Calculations on polar Pca2₁ Hf0.5Zr0.5O2 containing Er on 6.25% of cation sites together with compensating O-site vacancies on 1.56% of O sites (film orientation (111), biaxial strain +2%, one Hf15Zr15Er2O63 SQS, switching path: uniform, polar ↔ spacer layer swap) with HSE06 on r2SCAN+rVV10 geometries (remark: not checked against measurements) yield a switching barrier of 28.3 meV per formula unit.
With r2SCAN+rVV10, we obtain for wurtzite GaN with Mg on 16.7% of the cation sites and Hf on 16.7% of the cation sites ((0001) film at +2% biaxial strain, one quasi-random Ga32Mg8Hf8N48 cell, lowest unconstrained path found for polarization reversal in 48 formula units) (remark: not checked against measurements) a switching barrier of 80.6 meV per formula unit.
With r²SCAN, we obtain for Pca2₁ ZrO2 with Sc on 12.5% and Mo on 6.25% of the cation sites (zero stress, one Zr26Sc4Mo2O64 SQS supercell, coherent switching path through the t-phase) (remark: not checked against measurements) a switching barrier of 17.6 meV per formula unit, an energy of the reversed state relative to the start, with the dopants left in place of 1.5 meV per formula unit and a spontaneous polarization (half the charge switched along c) of 43.9 μC/cm².
With LDA, we obtain for ZrO2 (Pca2₁) doped with Ce at 12.5% of the cation sublattice (film orientation (001), biaxial strain 0%, one Zr28Ce4O64 SQS, switching path: uniform, polar ↔ spacer layer swap) (remark: not checked against measurements) a switching barrier of 19.0 meV per formula unit, an energy of the reversed state relative to the start, with the dopants left in place of 5.2 meV per formula unit and a spontaneous polarization (half the charge switched along c) of 48.6 μC/cm².
Calculations on O-deficient orthorhombic Pca2_1 ZrO2 with uncompensated vacancies on 3.12% of the O sites ((111) film, +2% biaxial strain, Zr32O62 supercell, uniform switching with O crossing the cation planes via Pbcm) with LDA (remark: not checked against measurements) yield a switching barrier of 136.6 meV per formula unit, an energy of the reversed state relative to the start, with the dopants left in place of 4.9 meV per formula unit and a spontaneous polarization (half the charge switched along c) of 67.3 μC/cm².
Calculations on Pca2₁ ZrO2 with Y on 6.25% and W on 3.12% of the cation sites (stress-free cell, one SQS of composition Zr29Y2WO64, uniform +P to -P reversal, polar ↔ spacer layers) with r2SCAN+rVV10 (remark: not checked against measurements) yield a switching barrier of 32.2 meV per formula unit, an energy of the reversed state relative to the start, with the dopants left in place of 0.5 meV per formula unit and a spontaneous polarization (half the charge switched along c) of 52.8 μC/cm².
Calculations on wurtzite-type Al0.67Sc0.33N doped with zinc on 2.08% of the cation sites and oxygen on 2.08% of the anion sites (zero pressure, single Al31Sc16ZnN47O SQS realization, lowest switching path found with all atoms free to move independently, 48 f.u.) with r2SCAN+rVV10 (remark: not checked against measurements) yield a switching barrier of 60.7 meV per formula unit.
With PBEsol, we obtain for wurtzite GaN doped with 16.7% In on the cation sites ((0001) film, +2% biaxial strain, Ga40In8N48 SQS cell, homogeneous polarization switching via the h-BN-like structure) (remark: not checked against measurements) a switching barrier of 438.1 meV per formula unit, an energy of the reversed state relative to the start, with the dopants left in place of 0.0 meV per formula unit and a spontaneous polarization (half the charge switched along c) of 121.1 μC/cm².